InGa$_{6}$P$_{7}$ [R3m] by r2SCAN => formation energy -0.48 eV/atom
Pt$_{2}$AgCuAl$_{6}$ [P3m1] by MACE-MPA-0 (machine-learned potential) => mean atomic volume 16.3 Å³ per atom
HfZr$_{2}$Co$_{9}$ [R-3m], -2% biaxial strain in the (0001) plane by MACE-MPA-0 (machine-learned potential) => mean atomic volume 13.0 Å³ per atom
Y4Au4SiGe3 [Cm], +2.4% biaxial strain in the (010) plane by MACE-MPA-0 (machine-learned potential) => mean atomic volume 21.6 Å³ per atom
Sn$_{2}$Pt$_{3}$SSe$_{9}$ [Cm] by HSE06+D3 => theoretical smallest valence-to-conduction band gap at the same k-point 1.297 eV
V$_{2}$CrS$_{4}$Se$_{2}$ [P3m1], +2.25% biaxial strain in the (0001) plane, other dimensions held by r²SCAN+rVV10 => electronic density of states near the Fermi level (within about 0.2 eV) 0.356 states/eV per atom, spin polarization near E$_{F}$ 23.21 %, highest spin moment of any atom 2.414 μ_B
FeNiSb [P-62m] by WC (remark: not the ground state) => electronic density of states near the Fermi level (within about 0.2 eV) 0.901 states/eV per atom, spin polarization near E$_{F}$ -57.97 %, highest spin moment of any atom 2.062 μ_B
Na$_{2}$ThSb$_{2}$ [P-3m1] by MACE-MPA-0 (machine-learned potential) => G$_{VRH}$ 19.38 GPa, Young's modulus (Voigt–Reuss–Hill average) 50.23 GPa, single-crystal elastic constant C11 68.47 GPa, single-crystal elastic constant C12 28.87 GPa, single-crystal elastic constant C13 29.14 GPa, single-crystal elastic constant C33 59.11 GPa